Calculated properties

crystal & system & theory & remark & result \\
\hline
bare Cu(111) slab & reaction MoCl5 → MoCl4* + Cl* at a full inhibitor layer of acetylacetone (enol) (bound by Hacac → C5H7O2* + ½ H2; 2.7 per nm²), less one molecule per cell,, 1.48 nm² cell & r²SCAN+rVV10 & an unconfirmed saddle & Bader atomic charge of the Mo atom taking part in the reaction, at the transition state 1.44 e; Bader atomic charge of the Cl atom taking part in the reaction, at the transition state -0.58 e \\
uncovered Mo(110) surface & reaction SiH4 → SiH3* + H* (dissociative adsorption), 1.12 nm² cell & r²SCAN+rVV10 & - & Bader atomic charge Q(Mo) of the reacting atom in the transition-state structure 0.14 e; Bader atomic charge Q(Si) of the reacting atom in the transition-state structure 1.53 e; Bader atomic charge Q(H) of the reacting atom in the transition-state structure -0.46 e \\
a-Al$_2$O$_3$ surface (7.2 OH·nm⁻²) after conversion of Mo(C$_6$H$_6$)$_2$ to Mo(C$_6$H$_6$)* with C$_6$H$_6$ evolution & reaction Mo(C6H6)* + H2 → MoH(C6H6·H)*, 1.11 nm² cell & r²SCAN+rVV10 & one patch of a glass that a learned potential made; the precursor's own reaction is doubtful; the slab has a lower form & Bader atomic charge of the Mo atom taking part in the reaction, at the transition state 1.25 e; Bader atomic charge of the C atom taking part in the reaction, at the transition state -0.04 e \\
bare W(110) & reaction MoCl5 → MoCl4* + Cl* at a full inhibitor layer of benzaldehyde (bound by benzaldehyde → C7H5O* + ½ H2; 2.0 per nm²), 1.48 nm² cell & r²SCAN+rVV10 & an unconfirmed saddle; other bonds change too; the inhibitors move aside, over an unknown barrier & Bader atomic charge of the Mo atom taking part in the reaction, at the transition state 1.28 e; Bader atomic charge of the Cl atom taking part in the reaction, at the transition state -0.61 e \\
amorphous SiO2 with 4.1 OH per nm² & reaction O-H* + MoCl5 → O-MoCl4* + HCl at a full inhibitor layer of tris(dimethylamino)(methyl)silane (bound by SiMe(NMe2)3 + H* → SiC5H15N2* + C2H7N; 1.4 per nm²), less one molecule per cell,, 1.45 nm² cell & r²SCAN+rVV10 & one patch of a glass that a learned potential made; the slab has a lower form & Bader atomic charge of the Mo atom taking part in the reaction, at the transition state 2.15 e; Bader atomic charge of the Cl atom taking part in the reaction, at the transition state -0.43 e \\
TiN(100) (clean surface) & reaction Mo(cht)(CO)3 → Mo(cht)(CO)2* + CO* (Mo(cht)(CO)3 = tricarbonyl(cycloheptatriene)molybdenum), 1.16 nm² cell & r²SCAN+rVV10 & - & Bader atomic charge of the Mo atom taking part in the reaction, at the transition state 1.32 e; Bader atomic charge of the C atom taking part in the reaction, at the transition state 0.67 e \\
hydroxylated m-HfO$_2$(-111), OH_t = 2.3 nm⁻² and OH_br = 2.3 nm⁻² (t = terminal, br = bridging) & reaction O-MoF5* + H2O → O-MoF4(OH)* + HF (co-reactant's ligand exchange; following O-H* + MoF6 → O-MoF5* + HF; the grafted Mo is bonded to two O of the surface), 1.31 nm² cell & r²SCAN+rVV10 & the reference surface relaxed to a lower form & Bader atomic charge Q(Mo) of the reacting atom in the transition-state structure 2.92 e; Bader atomic charge Q(F) of the reacting atom in the transition-state structure -0.77 e; Bader atomic charge Q(O) of the reacting atom in the transition-state structure -1.15 e; Bader atomic charge Q(H) of the reacting atom in the transition-state structure 0.68 e \\
clean C54-TiSi$_2$(001) & reaction MoO2Br2 → MoOBr2* + O*, 1.57 nm² cell & r²SCAN+rVV10 & other bonds change too; the slab has a lower form & Bader atomic charge of the Mo atom taking part in the reaction, at the transition state 0.88 e; Bader atomic charge of the O atom taking part in the reaction, at the transition state -1.43 e \\